First-principles data

Task: estimate the DFT-PBEsol result for a sheet of MoReS₃Se.
Answer: density of states within about 0.2 eV of the Fermi level 0.552 states/eV per atom

Task: estimate the DFT-PBEsol result for Fe2NiB [I-4] (+1.5% biaxial strain in the (001) plane, other dimensions held).
Answer: density of states within about 0.4 eV of the Fermi level 0.903 states/eV per atom, spin polarisation near the Fermi level -27.94 %, largest spin moment on one atom 2.031 μB and mean in-plane stress, positive in tension 7.663 GPa